rhombohedral Al4 As1 P1 Sb2 [R3m, No. 160], [11̄00]–[112̄0] shear strain: +3.6% by r2SCAN+rVV10 → energy relative to the unstrained cell 4.228 meV/atom, shear stress 1.492 GPa
monoclinic As1 Ga1 Na1 [C2/m, No. 12], biaxially strained by -3% in the (001) plane, cell otherwise fixed by PET-OMat-S (machine-learned potential) → energy relative to the unstrained cell 11.87 meV/atom, mean in-plane stress, positive in tension -2.841 GPa
MgZrIrIn [F-43m], +3% biaxial strain in the (001) plane by DFT-LDA → energy relative to the unstrained cell 10.84 meV/atom, mean in-plane stress, positive in tension 3.583 GPa
rhombohedral As1 Ga5 P1 Sb3 [R3m, No. 160], +0.5% [112̄0] uniaxial strain by DFT (PBEsol) → energy relative to the unstrained cell 0.140 meV/atom, uniaxial stress, positive in tension 0.370 GPa